Calculations on an In atom (with a share of the trapped electrons; neighbours O at 2.09, 2.12 and 2.22 Å; nearest metal Ga at 2.74 Å; 1.74 Å from the defect) at an O vacancy with one H 3.6 Å away (charge -1; as H on metal; the missing O was bonded to 3 In; the metals nearest to the vacant site are Ga at 1.7 Å, In at 1.7 Å, In at 2.3 Å, In at 3.1 Å and In at 3.1 Å) in a-In–Ga–Zn–O with cation ratio In:Ga:Zn = 3:1:1 with HSE06 ΔSCF on r²SCAN geometries (remark: not checked against measurements; a learned potential made the glass; it may ionize in a larger cell; metals trap two of the electrons, and in HSE06 such forms are almost never as stable as charge +1; without the cell's charged background, about 0.2 eV higher per unit of positive charge) yield a ΔEB(In 3d) with respect to the pristine-film In average of -0.38 eV.
With optB88-vdW on rev-vdW-DF2 geometries, we obtain for an ordered monolayer of the sulfonic acid C8H18O3S (R-SO3H → RSO3* + H*, R = octyl, H* on a surface anion) on clean (10-10) facet of AlN (remark: not checked against measurements; a small difference, which magnifies errors) a reaction energy ΔEr per molecule inserted into the monolayer (from 2.59 to 3.24 molecules/nm², negative if downhill) of -6.3 eV and a reaction energy ΔEr per molecule inserted into the monolayer (from 3.24 to 4.32 molecules/nm², negative if downhill) of -3.5 eV.
With hybrid DFT (HSE06), we obtain for interstitial H in a stack of monoclinic HfO2(010) between Mo(110) electrodes (7.6 Å from the electrode's outer plane at interface 1, in the monoclinic HfO2, 9.4×10¹³ per cm²) (remark: one site in one model; only one void was searched; not checked against measurements) an E^f at EF of the metal electrode, vs. H₂ molecules of 1.25 eV.
With HSE06 on r²SCAN geometries, we obtain for a Ga atom (bonded to 5 O; 3.71 Å from the defect) at interstitial H (charge -1; as a hydroxyl; nearest metals Ga at 2.3 Å, Ga at 2.5 Å, Ga at 2.6 Å, Ga at 2.7 Å and Ga at 2.7 Å) in a-In-Ga-O (cation ratio In:Ga = 1:5) (remark: such values missed their lab check; a learned potential made the glass; metals trap two of the electrons, and in HSE06 such forms are almost never as stable as charge +1; includes a lasting rearrangement of the glass) a ⁷¹Ga NMR quadrupolar coupling parameter C_Q of 9.7 MHz.